Computed values

- Ge, (N_Ge–C_Ge) defect complex, at the measured lattice, charge 0, spin 1/2, about C3v symmetry, nucleus: Ge with 4 Ge at 2.45 Å, 5.78 Å from the atom with the most spin, mean of 3 alike: PBEsol on HSE06 geometries (remark: the isotropic part lacks core polarization) isotropic component of the germanium-73 hyperfine tensor -3.37 MHz, ⁷³Ge dipolar hyperfine constant T (A∥ = a_iso + 2T) -0.70 MHz
- monoclinic ZrO₂, (Ti_Zr–Si_Zr) defect complex, charge +1, spin 1/2, about C1 symmetry, nucleus: O with 3 Zr at 2.12 to 2.24 Å and 1 O at 2.14 Å, with the most spin: HSE06 (remark: a lower, rearranged state exists) Np↑ − Np↓ in the atom's PAW sphere 0.474 electrons
- (110) CuCl surface, reaction Cu(NMe3)* + Cl* → Cu vacancy + CuCl(NMe3)(g) at a top Cu atom (originally bonded to 3 Cl), 1.60 nm² cell: RPBE//r²SCAN+rVV10 (remark: not checked against measurements; the whole slab distorted, so it may not be the real surface) desorption energy (E_des) of the etch product 0.07 eV
- monoclinic HfO2 (P21/c), N on O's site next to a vacancy of O, on the O site with 4 Hf neighbours at a mean 2.20 Å and the O site with 4 Hf neighbours at a mean 2.20 Å, net spin 0 μB at charge -1 and 1 μB at charge -2, in a metastable form at charge -2: DD-r²SCAN (remark: the pair isn't bound at some charges) E(2-/-) - E_VBM 6.14 eV, E_CBM - E(2-/-) 0.44 eV
- N dangling bond (backed by two Si) near the interface of Si₃N₄ on the polar faces of GaN, 2.7 Å into the amorphous Si3N4 from interface 1, the Ga face, (0001), of GaN against Si3N4, total charge 0, reaction: N-H + H′2 → N-H′ + HH′: r²SCAN+rVV10 (remark: one path at one site in one model; only one step of a longer route, starting from an intermediate; not checked against measurements) initial-state energy EIS referenced to the isolated neutral passivated dangling bond and H₂(g) 0.70 eV
- an O vacancy near the interface of SiO2 on Si0.5Ge0.5(001) strained to Si, 2.0 Å into the amorphous SiO2 from interface 1, total charge 0, reaction: Si-Si + HF → Si-F + H-Si: r²SCAN + harmonic transition-state theory (remark: one path at one site in one model; an end point may not be fully relaxed; more than one step, with one saddle converged; only H's modes are counted; no tunnelling; not checked against measurements) deuterium kinetic isotope effect (kH/kD) on the forward rate constant at 125 °C 4.2, deuterium kinetic isotope effect (kH/kD) on the forward rate constant at 400 °C 2.5
- clean Pt(111) single-crystal surface, ordered monolayer of the thiol C2H6S (R-SH → RS* + ½ H2, R = ethyl), 5 molecules per nm², 1 per cell: r²SCAN+rVV10 on rev-vdW-DF2 geometries (remark: not checked against measurements) SAM formation energy per molecule vs the unfunctionalized surface and gas-phase precursor (negative if exothermic) -1.72 eV, substrate work function before coating 5.84 eV
- dissociation of adsorbed CH₂OH into adsorbed HCHO and H on the Si/Ti-terminated Ti₅Si₃(0001) surface: harmonic transition-state theory on RPBE//rev-vdW-DF2 (remark: the program warned about an electronic state) base-10 logarithm of the forward reaction rate constant in s⁻¹ at 200 °C 8.0, base-10 logarithm of the forward reaction rate constant in s⁻¹ at 300 °C 8.8, base-10 logarithm of the forward reaction rate constant in s⁻¹ at 400 °C 9.4, log10 kb (s⁻¹ per site, unit coverages) at 300 °C -6.7